Relaxed structures from a DFT study of these cases:
- bulk polar (Pca21) Hf0.5Zr0.5O2; ordered alloy, stress-free
- bulk hcp Ru; stress-free
- a shorted capacitor of polar (Pca21) Hf0.5Zr0.5O2 (111) between Ru(0001) electrodes; 6 cation planes thick, ordered alloy, hcp Ru strained to fit the film, abrupt single-domain model

They can include metastable forms, forms that only their symmetry keeps from distorting, and reference structures, such as a clean host or a free molecule. Many lattices were held, and may come from another functional. Learned potentials proposed many of the starting structures, and made any amorphous part.

A periodic stack of film and electrode (12 Hf, 7 Nb, 48 O, 35 Ru and 12 Zr atoms), relaxed in r2SCAN+rVV10 with its third lattice vector free:
114
Lattice="-3.4862 6.227 0 -7.2698 0 0 -1.2635 2.3633 31.0953" pbc="T T T"
Hf -8.957 3.232 0.141
O -3.54 2.009 0.491
O -9.039 5.404 0.916
O -6.938 2.943 0.96
O -0.645 0.402 1.704
O -4.606 3.769 1.939
O -6.819 6.24 2.068
O -1.871 3.218 2.249
Hf -3.569 2.06 2.715
O -5.481 1.176 2.801
Zr -7.285 2.109 2.853
Zr -8.676 5.288 2.962
Hf -5.174 5.358 3.052
O -6.957 4.125 3.505
O -1.758 1.235 3.802
O -3.224 5.117 3.881
O -4.097 2.541 4.635
O -8.094 5.845 4.972
O -6.837 2.138 5.074
O -5.36 5.344 5.198
O -8.969 3.306 5.71
Hf -7.019 4.159 5.71
Zr -3.504 4.233 5.803
Zr -1.412 1.18 5.884
Hf -5.163 1.268 5.993
O -10.448 6.246 6.45
O -3.218 1.019 6.832
O -5.22 3.359 6.757
O -7.569 4.64 7.616
O -8.106 1.735 7.916
O -3.045 4.257 8.022
O -5.359 1.238 8.133
Hf -10.507 6.283 8.648
O -5.181 5.422 8.662
Zr -6.985 6.357 8.752
Zr -4.895 3.301 8.85
Hf -8.648 3.381 8.951
O -3.186 2.14 9.411
O -8.707 5.488 9.71
O -6.702 3.118 9.789
O -3.791 6.76 10.568
O -4.326 3.858 10.87
O -6.518 6.374 10.966
O -8.84 3.351 11.083
O -5.18 1.319 11.631
Hf -3.235 2.171 11.612
Zr -6.999 2.237 11.708
Zr -8.37 5.427 11.792
Hf -4.849 5.508 11.903
O -6.662 4.241 12.37
O -1.457 1.402 12.692
O -10.162 5.218 12.712
O -3.791 2.659 13.531
O -7.683 6.022 13.775
O -6.564 2.268 13.933
O -5.048 5.485 14.053
Hf -6.693 4.305 14.552
Zr -3.292 4.329 14.665
Hf -4.881 1.331 14.841
Zr -1.038 1.313 14.816
O -8.618 3.594 14.897
O -10.083 6.316 15.134
O -5.032 3.469 15.768
O -2.949 1.601 15.958
Nb -8.283 4.126 17.18
Nb -10.132 6.065 17.249
Nb -6.174 2.443 17.521
Nb -3.548 3.145 17.509
Nb -5.422 4.918 17.509
Nb -7.491 6.594 17.549
Nb -1.498 1.436 17.718
Ru -9.681 4.449 19.692
Ru -7.655 2.694 19.8
Ru -5.042 3.552 19.839
Ru -7.098 5.301 19.789
Ru -4.449 6.182 19.817
Ru -9.138 7.096 19.793
Ru -3.029 1.775 19.871
Ru -6.133 2.354 21.901
Ru -3.484 3.27 21.902
Ru -8.167 4.147 21.922
Ru -5.539 5.034 21.914
Ru -10.178 5.918 21.899
Ru -7.58 6.804 21.902
Ru -4.943 7.695 21.903
Ru -7.674 2.651 24.014
Ru -5.033 3.539 24.001
Ru -2.444 4.439 24.011
Ru -7.086 5.324 24
Ru -4.461 6.225 24.016
Ru -9.132 7.097 24.021
Ru -6.493 8.003 24.023
Ru -6.101 2.373 26.104
Ru -8.163 4.146 26.098
Ru -5.531 5.037 26.091
Ru -7.548 6.807 26.118
Ru -3.507 3.244 26.159
Ru -10.212 5.902 26.154
Ru -4.953 7.706 26.175
Ru -5.043 3.53 28.133
Ru -7.057 5.325 28.096
Ru -9.098 7.07 28.107
Ru -7.559 2.756 28.162
Ru -2.425 4.37 28.175
Ru -4.515 6.205 28.215
Ru -6.579 7.959 28.246
O -9.079 6.809 30.079
O -2.359 3.983 30.233
O -6.927 3.43 30.273
O -4.565 6.546 30.331
O -6.735 7.706 30.626
Zr -6.472 5.543 30.933
Hf -4.806 8.548 30.931
Zr -8.611 8.579 30.986

A periodic stack of film and electrode (12 Hf, 7 Nb, 48 O, 35 Ru and 12 Zr atoms), relaxed in r2SCAN+rVV10 with its third lattice vector free:
114
Lattice="-3.4862 6.227 0 -7.2698 0 0 -1.3407 2.1756 31.0022" pbc="T T T"
Zr -5.222 3.066 0.001
Hf -8.975 3.161 0.143
O -3.423 1.92 0.481
O -9.151 5.198 0.793
O -7.078 2.96 0.872
O -0.728 0.39 1.591
O -4.593 3.687 1.921
O -6.894 6.141 2.063
O -1.909 3.142 2.252
O -5.528 1.111 2.617
Hf -3.579 1.952 2.751
Zr -7.345 2.013 2.857
Zr -8.726 5.203 2.963
Hf -5.22 5.286 3.035
O -6.971 4.028 3.437
O -1.809 1.125 3.757
O -3.278 5.094 3.817
O -4.168 2.466 4.584
O -8.116 5.791 4.87
O -6.879 2.03 4.991
O -5.401 5.251 5.157
O -9.017 3.234 5.572
Hf -7.066 4.064 5.683
Zr -3.561 4.147 5.804
Zr -1.46 1.095 5.896
Hf -5.221 1.175 6.001
O -10.468 6.153 6.388
O -5.298 3.248 6.697
O -3.277 0.957 6.766
O -7.657 4.583 7.53
O -8.107 1.696 7.81
O -3.094 4.15 7.928
O -5.403 1.143 8.112
O -5.234 5.361 8.493
Hf -10.563 6.185 8.638
Zr -4.947 3.227 8.834
Zr -7.053 6.254 8.755
Hf -8.704 3.3 8.937
O -3.196 2.042 9.329
O -6.758 3.091 9.721
O -8.795 5.366 9.657
O -3.901 6.723 10.471
O -4.292 3.863 10.704
O -6.579 6.236 10.873
O -8.875 3.273 11.059
O -5.234 1.238 11.441
Hf -3.29 2.078 11.538
Zr -7.061 2.137 11.684
Zr -8.411 5.322 11.797
Hf -4.906 5.404 11.918
O -6.631 4.151 12.318
O -1.564 1.263 12.599
O -10.228 5.305 12.683
O -3.998 2.766 13.258
O -7.687 5.999 13.67
O -6.637 2.108 13.803
O -5.069 5.437 14.084
O -8.665 3.491 14.236
Hf -6.782 4.218 14.537
Zr -3.268 4.193 14.645
Zr -1.109 1.248 14.717
Hf -4.939 1.312 14.737
O -3.01 1.704 15.339
O -10.056 6.271 15.283
O -5.088 3.324 15.412
Ru -9.43 6.608 17.326
Ru -3.141 1.36 17.373
Ru -7.876 2.306 17.415
Ru -5.258 3.194 17.433
Ru -7.331 4.895 17.384
Ru -4.679 5.8 17.443
Ru -2.573 4.028 17.48
Ru -4.781 1.631 19.407
Ru -10.87 6.991 19.449
Ru -2.148 2.518 19.482
Ru -6.819 3.443 19.481
Ru -4.174 4.315 19.479
Ru -8.829 5.215 19.485
Ru -6.228 6.089 19.451
Ru -7.861 2.242 21.571
Ru -5.252 3.115 21.559
Ru -2.639 4.022 21.58
Ru -7.291 4.913 21.575
Ru -4.672 5.805 21.565
Ru -9.324 6.704 21.571
Ru -6.725 7.572 21.562
Ru -2.139 2.542 23.676
Ru -6.796 3.426 23.679
Ru -4.204 4.304 23.659
Ru -8.823 5.198 23.679
Ru -6.219 6.079 23.659
Ru -10.878 6.979 23.681
Ru -8.275 7.884 23.68
Ru -6.725 7.554 25.698
Ru -7.84 2.24 25.783
Ru -5.254 3.151 25.834
Ru -2.668 4.059 25.756
Ru -7.295 4.907 25.828
Ru -4.695 5.776 25.818
Ru -9.34 6.682 25.76
Nb -2.254 2.666 27.842
Nb -8.258 7.748 27.992
Nb -8.809 5.131 28.118
Nb -6.108 6.174 28.103
Nb -10.845 7.017 28.084
Nb -4.278 4.326 28.24
Nb -6.812 3.418 28.274
O -9.288 6.63 29.662
O -2.529 3.791 29.776
O -4.688 6.191 29.954
O -7.068 3.283 30.433
O -6.906 7.363 30.644
Hf -4.954 8.226 30.741
Zr -8.767 8.325 30.949
